With LAK, we obtain for intermetallic PtAg3 in Pm-3m (remark: not checked against measurements) a specific Sharvin conductance, (001) plane of 0.692 ×10¹⁵ S/m², a specific Sharvin conductance, (110) plane of 0.725 ×10¹⁵ S/m², a specific Sharvin conductance, (111) plane of 0.709 ×10¹⁵ S/m² and a ⟨G/A⟩ in the ballistic limit, averaged over all plane normals of 0.703 ×10¹⁵ S/m².